AlGa3Te2SeS, sheet
functional: revPBE+D3
remark: doubtful: it includes the strain energy of another functional's geometry
formation energy: -0.45 eV per atom